Computed values

Au2BaSe4Si (I222) | WC | calculated widest band gap in the vicinity of the Fermi level 0.881 eV | calculated highest occupied to lowest unoccupied eigenvalue gap 0.881 eV
Sr3ScCrO6 (R-3c), Cl substituting for O, 1 in 24 | GGA-PBEsol (remark: not the ground state) | calculated widest band gap in the vicinity of the Fermi level 0.830 eV | calculated highest occupied to lowest unoccupied eigenvalue gap 0.058 eV
AuBaGdSe3 (Cmcm), neutral Au vacancy (V_Au), supercell of 36 atoms | HSE (remark: doubtful: the k-mesh, or the interpolation on it, may be too coarse) | calculated widest band gap in the vicinity of the Fermi level 1.815 eV
KTaO3 (Pm-3m), H substituting for O, 1 in 24 | HSE | calculated widest band gap in the vicinity of the Fermi level 3.491 eV | calculated highest occupied to lowest unoccupied eigenvalue gap 0.000 eV [experiment: undoped KTaO3 (Pm-3m): band gap 3.4 eV]